DFT results

hexagonal Ni3GaTe2 (No. 194) by derived from a sum over the Fermi surface (r2SCAN on LDA's structure, without spin-orbit coupling) => plasma frequency averaged over directions in the layer plane 4.92 eV
YCCl (P21/c) by r2SCAN+rVV10 => plasma frequency averaged over directions in the layer plane 3.01 eV
tetragonal LaTe5 (No. 129) by r2SCAN+rVV10 => plasma frequency averaged over directions in the layer plane 8.32 eV